First-principles data

compound & symmetry & case & experiment & method & remark & result \\
\hline
Pb2PoTe & Fd-3m & - & - & HSE06 & - & theoretical band gap 0.9 eV \\
GeSiAs2 & Pm & carriers: electrons & - & HSE06 & or more & electron mass in HSE06, in the heaviest direction 50 mₑ \\
Ag4CuI5 & I-4 & - & - & r2SCAN+rVV10 & - & shear modulus 5 GPa; Young's modulus 15 GPa \\
CsYZnS3 & Cmcm & - & - & PBEsol & - & shear modulus 19 GPa; Young's modulus 47 GPa \\
Mg3TiO4 & Pm-3m & - & - & r2SCAN & - & bulk modulus 170 GPa \\
Zr3Ta2Ge3 (0001) & P6_3/mcm & - & - & r2SCAN & - & surface energy 2.1 J/m2 \\
zinc-blende CdTe & - & - & bulk modulus 42.9 GPa & r2SCAN+rVV10, Reuss's bound at 300 K & - & Reuss bulk modulus at 300 K by r2SCAN 42.0 GPa \\
ZrNbC2 & R-3m & spin-orbit: if heavy & - & r2SCAN & - & resistivity at 300 K of a square wire 8 nm wide in r2SCAN, with any correction for spin-orbit coupling 35.0 μΩ cm \\
Y2ScC2 (0001) & P-3m1 & - & - & r2SCAN+D4 & - & surface energy 0.7 J/m2 \\
clinosafflorite (CoAs2) & - & (100) slab, without spin polarization & - & r2SCAN & - & work function 5.0 eV \\
YW2O6 (100) & Pmc2_1 & - & - & r2SCAN & - & work function 4.4 eV \\
NbO(PO4) & Pna2_1 & - & - & r2SCAN & - & shear modulus 53 GPa; Young's modulus 131 GPa \\
NaLiCuAsS4 & I-4 & - & - & r2SCAN+rVV10 & - & net magnetic moment 0.0 μB/atom \\
HfTiSnO6 & Pna2_1 & - & - & r2SCAN & - & net magnetic moment 0.0 μB/atom \\
TiSn2O6 & P4_2/mnm & temperature: 300 & - & r2SCAN & - & lattice thermal conductivity along c at 300 K by the Boltzmann equation in r2SCAN 21.16 W/(m K) \\
LuGaO3 & P6_3cm & - & LuGaO3 (phase not stated): density 8.8 g/cm³ & r2SCAN & - & density 8.23 g/cm³; energy above competing phases 12 meV/atom; cohesive energy 6.13 eV/atom \\
MgBeMn2Ga3AlMo3O16 & P3m1 & temperature: 300 & - & r2SCAN & - & share of the heat-carrying phonons' scattering that is by four-phonon collisions at 300 K by the Boltzmann equation in r2SCAN 4.0 %; free path beyond which half of the heat is carried at 300 K by the Boltzmann equation in r2SCAN 104.8 nm \\
Ge17Se3 & Pmma & temperature: 300 & - & r2SCAN & - & share of the heat-carrying phonons' scattering that is by four-phonon collisions at 300 K by the Boltzmann equation in r2SCAN 13.4 %; free path beyond which half of the heat is carried at 300 K by the Boltzmann equation in r2SCAN 28.5 nm \\
Tl3InSe4 & I-42m & - & - & r2SCAN+rVV10 & - & bulk modulus 31 GPa \\
LuYInSbO7 & Imma & wavelength: 248, thickness: 2000, diameter: 50, bias: 3, gap: HSE06, bands: semilocal & - & HSE06, with r2SCAN's spin-orbit correction & - & theoretical band gap in the photodiode 3.92 eV \\
WBO4 & I41/amd & temperature: 300 & - & Boltzmann equation in r2SCAN+U & without scattering by spins & mean lattice thermal conductivity in r2SCAN+U at 300 K 45.6 W/(m K); lattice thermal conductivity in its worst direction at 300 K by the Boltzmann equation in r2SCAN+U 39.42 W/(m K); ratio of the best direction's lattice thermal conductivity to the worst's at 300 K by the Boltzmann equation in r2SCAN+U 1.47 \\
MnCoAs & F-43m & - & - & r2SCAN & - & shear modulus 66 GPa; Young's modulus 167 GPa \\
Na2BaCe2As4 & R-3m & temperature: 300 & - & Boltzmann equation in PET-OMat, on a structure that the potential relaxed and DFT didn't & - & mean lattice thermal conductivity at 300 K by the Boltzmann equation in a learned potential 3.13 W/(m K); lattice thermal conductivity in its best direction at 300 K by the Boltzmann equation in a learned potential 3.99 W/(m K); lattice thermal conductivity in its worst direction at 300 K by the Boltzmann equation in a learned potential 1.42 W/(m K); ratio of the best direction's lattice thermal conductivity to the worst's at 300 K by the Boltzmann equation in a learned potential 2.81; mean lattice thermal conductivity with one isotope of each element at 300 K by the Boltzmann equation in a learned potential 3.14 W/(m K); mean width of the phonons, as a share of their frequency, at 300 K by the Boltzmann equation in a learned potential 1.11 % \\
pyrochlore iridate Y2Ir2O7 & - & - & - & r2SCAN & - & net magnetic moment 0.2 μB/atom \\
YSiO & R-3m & temperature: 300 & - & Boltzmann equation in PET-MAD, on a structure that the potential relaxed and DFT didn't & - & share of the lattice thermal conductivity that is tunnelling between modes at 300 K by the Boltzmann equation in a learned potential 0.88 %; share of the heat-carrying phonons' scattering that is by four-phonon collisions at 300 K by the Boltzmann equation in a learned potential 4.2 %; free path beyond which half of the heat is carried at 300 K by the Boltzmann equation in a learned potential 35.1 nm; lattice thermal conductivity along a at 300 K by the Boltzmann equation in a learned potential 17.27 W/(m K); lattice thermal conductivity along b at 300 K by the Boltzmann equation in a learned potential 17.27 W/(m K); lattice thermal conductivity along c at 300 K by the Boltzmann equation in a learned potential 8.23 W/(m K) \\
TlAuGeTe3 & Cmcm & - & - & r2SCAN & - & density 8.36 g/cm³; energy above competing phases 104 meV/atom; cohesive energy 2.77 eV/atom; states at Fermi level 0.46 per eV per atom \\
La4Si3 & I-43d & temperature: 600, bands: hse06, doping: 19 & - & Boltzmann transport with scattering in proportion to the density of states (r2SCAN's bands fitted to HSE06's, with spin-orbit coupling) & - & Seebeck coefficient with 10¹⁹ electrons per cm³ at 600 K, with scattering in proportion to the density of states 40 μV/K; Seebeck coefficient with 10¹⁹ holes per cm³ at 600 K, with scattering in proportion to the density of states 32 μV/K \\
Ca3Sc4O8 & Cmcm & - & - & r2SCAN & - & volume 12 Å³/atom \\
Tl2SiTe3 & P21/c & - & - & r2SCAN+rVV10 & - & density 7.01 g/cm³; energy above competing phases -4 meV/atom; cohesive energy 3.10 eV/atom \\
TiTa2O6 & P4_2/mnm & double counting: following, kelvin: 600 & - & PBEsol+DMFT at 600 K, paramagnetic & - & paramagnet's gap by DMFT 1.3 eV; paramagnet's largest lasting local moment along one axis by DMFT 1.84 μB; largest instantaneous local moment along one axis by DMFT 2.02 μB \\
Ti2C & P4_2/mnm & - & - & Meep, on r2SCAN & - & wire-grid extinction ratio at 365 nm 28.5 dB; wire-grid transmittance at 365 nm 65 % \\
HfTiNb4O8N4 & P2_1 & - & - & r2SCAN with the gap of HSE06, with independent particles & - & film's extinction coefficient k at 532 nm 0.00; film's refractive index n at 532 nm 2.90 \\